DFT results

When Ba3O(CO4) (I4/mcm) is calculated with DFT-r2SCAN, the nearest neighbours (C–O) is 1.42 Å and the nearest neighbours (Ba–O) is 2.63 Å.
We ran r2SCAN+rVV10 on BiSbTe2S (R3m) and found that its electron mass (in the ab plane) is 0.11 m_e and its electron mass (along c) is 0.20 m_e.